{"compound": "tetragonal PbPd₂Ho₂", "space_group": "No. 127", "method": "r2SCAN meta-GGA", "electrons per atom (filled shells, Pb 6p)": 2.8, "band centre from the Fermi level (filled shells, Pb 6p) [eV]": -2.60}
{"compound": "monoclinic PbFeSe₂O₈", "space_group": "No. 12", "method": "r²SCAN+U", "hole mass (along c) [m_e]": 7.1}
{"compound": "orthorhombic CaSr₂P₂", "space_group": "No. 72", "method": "r²SCAN+rVV10", "bulk modulus [GPa]": 42}
{"compound": "cubic Pd₇Ru", "space_group": "No. 225", "method": "r2SCAN meta-GGA", "field gradient Vzz (Ru) [×10²¹ V/m²]": 1.13, "field gradient's asymmetry (Ru)": 0.00, "quadrupole coupling size (Ru) [MHz]": 12.6, "highest NQR line (Ru) [MHz]": 3.78}